| Formula | Symmetry | Case | Method | Result |
|---|---|---|---|---|
| NaNiO<sub>2</sub> | P2<sub>1</sub>/c, no. 14 | +1% isotropic strain within the (001) plane | PET-OMat-S (machine-learned potential) | strain energy per atom 1.288 meV/atom; average in-plane stress (σ<sub>xx</sub> + σ<sub>yy</sub>)/2 (tensile > 0) 1.989 GPa |
| Ga2BC2 | I4/mmm | - | GGA-PBEsol | V/N 10.8 Å3/atom |